Task: estimate the Boltzmann equation in r2SCAN result for vanadium monoxide (VO) in P6₃/mmc (temperature: 300, grain: 20) (remark: without scattering by spins).
Answer: mean lattice thermal conductivity at 300 K by the Boltzmann equation in r2SCAN 61.80 W/(m K), lattice thermal conductivity in its worst direction at 300 K by the Boltzmann equation in r2SCAN 61.26 W/(m K), ratio of the best direction's lattice thermal conductivity to the worst's at 300 K by the Boltzmann equation in r2SCAN 1.03 and mean lattice thermal conductivity in r2SCAN at 300 K in grains of 20 nm 14.1 W/(m K)

Q: What does r2SCAN, for the best-conducting or the mean polarisation give for BeLi₃C₂ in Cm (remark: above a zero of ε1 at 1.53 eV that is too damped to count)?
A: The energy of the lowest plasmon for the best-conducting or the mean polarisation is 15.07 eV.

Task: estimate the r²SCAN result for CaNi2Si2 in I4/mmm.
Answer: highest zone-centre line's slope with pressure 4.28 cm⁻¹ per GPa, highest zone-centre line's Grüneisen parameter 1.35, highest Raman-active line's slope with pressure 3.94 cm⁻¹ per GPa, least Grüneisen parameter of a zone-centre line above 50 cm⁻¹ 1.19, bulk modulus under hydrostatic pressure 112 GPa and highest vibration at Γ, without the longitudinal shift 358 cm⁻¹

Task: estimate the r²SCAN result for SnFe₉ in P4/m.
Answer: density 8.16 g/cm³, energy above competing phases 49 meV/atom, cohesive energy 4.48 eV/atom and states at Fermi level 0.55 per eV per atom

Task: estimate the a learned potential, Reuss's bound at 300 K, on a structure that the potential relaxed and DFT didn't result for Be₈Mg₂Se₇S₃ in P4̄m2.
Answer: Reuss bulk modulus at 300 K by a learned potential 78.6 GPa

Task: estimate the r²SCAN result for Re2OsB6 in P63/mmc.
Answer: resistivity at 300 K 7.8 μΩ cm

Q: What does r²SCAN give for the (10-11) surface of BaRu3Ge2 in P6/mmm?
A: The surface energy is 1.42 J/m2.

Q: What does a fit to the RPA's screening (on r2SCAN's bands) give for calcium metagermanate perovskite in Pnma?
A: The inverse range of the screening is 1.48 Å⁻¹.

Task: estimate the r²SCAN result for Nb₃InS₆ in P6₃22.
Answer: formation energy -1.19 eV/atom

Q: What does r²SCAN give for NaCa3Nb4O12 in Pm?
A: The density is 4.85 g/cm³, the energy above competing phases is 28 meV/atom, the cohesive energy is 6.36 eV/atom and the states at Fermi level is 0.27 per eV per atom.

Task: estimate the r2SCAN+rVV10 result for Bi₄Pb₇Te₁₁Se₂ in C2/m.
Answer: volume 33.9 Å³/atom

Task: estimate the r²SCAN result for ScTiB4 in P6/mmm.
Answer: spin polarisation of the current, negative for the minority spin 0.00 %, lowest plasma frequency of any direction 5.15 eV, highest plasma frequency of any direction 5.42 eV, resistivity times mean free path 11.3 10⁻¹⁶ Ω m², resistivity times mean free path, along the best axis 10.9 10⁻¹⁶ Ω m² and resistivity times mean free path, along the worst axis 12.3 10⁻¹⁶ Ω m²

Q: What does HSE06 give for Bi₃Ba in C2/m?
A: The computed band gap is 0.00 eV.

Task: estimate the r2SCAN+rVV10 result for ZnSb₂ in I4₁22.
Answer: density 6.27 g/cm³, energy above competing phases 77 meV/atom, cohesive energy 2.40 eV/atom and states at Fermi level 0.02 per eV per atom

Task: estimate the r²SCAN result for Cd₄MgGe₂Te₄Se₃ in P3m1.
Answer: formation energy -0.56 eV/atom

Q: What does r2SCAN+U give for MgMn2O4 in Pbcm?
A: The density is 4.79 g/cm³ and the energy above competing phases is 47 meV/atom.

Task: estimate the r²SCAN result for a (110)-oriented Ni₂CoFe surface in I4/mmm.
Answer: surface energy 2.65 J/m2

Q: What does Boltzmann equation in r2SCAN+U give for stranskiite (CuZn₂As₂O₈)?
A: The share of the lattice thermal conductivity that is tunnelling between modes at 300 K by the Boltzmann equation in r2SCAN+U is 5.13 % and the mean width of the phonons, as a share of their frequency, at 300 K by the Boltzmann equation in r2SCAN+U is 1.99 %.

Q: What does r²SCAN give for Lu₅CN₄ in I4/m?
A: The formation energy is -1.68 eV/atom.

Task: estimate the r²SCAN result for a (001)-oriented chalcopyrite zinc tin arsenide surface.
Answer: surface energy 0.74 J/m2

Task: estimate the r²SCAN result for TcV in Pm3̄m.
Answer: ratio of the second-greatest to the greatest of the three principal plasma energies 1, share of sunlight that a flat surface absorbs 36 %, transmittance of daylight through a film 10 nm thick 12 %, plasmonic quality −ε1/ε2 at 633 nm 0.00, reflectance at 633 nm 56 % and contrast of the reflectance between polarisations at 633 nm 0 points

Q: What does HSE06 give for Al₃GaMg₂C₄ in P3̄m1?
A: The computed band gap is 2.36 eV.

Q: What does r²SCAN give for GaMgON in Pca2₁?
A: The formation energy is -1.68 eV/atom.

Task: estimate the r2SCANh result for CdTl₄Te₃ in I4/mcm.
Answer: density 8.66 g/cm³